DFT results

PBEsol gives Li2CuBi (F-43m) a volume of 16.7 Å³ per atom.

r2SCAN gives SiGe (R-3m) (-0.75% biaxial strain in the (0001) plane) an energy relative to the unstrained cell of 1.773 meV/atom and a mean in-plane stress, positive in tension of -1.606 GPa.

PBEsol gives BaGeAs2O8 (C2/m) a volume of 13.9 Å³ per atom.

PBEsol predicts that TaRhCoZn (I-4m2) (at 20 GPa) has a lowest optical phonon at the zone centre (negative if imaginary) of 168.0 cm⁻¹.